{"formula": "Mg2CdHgSe4", "sg": "P3m1, no. 156", "xc": "MACE-MPA-0 (machine-learned potential)", "Hill shear modulus [GPa]": 14.67, "Hill-averaged Young's modulus [GPa]": 39.38, "c11 [GPa]": 62.29, "c12 [GPa]": 35.10, "c13 [GPa]": 27.78, "c33 [GPa]": 67.53}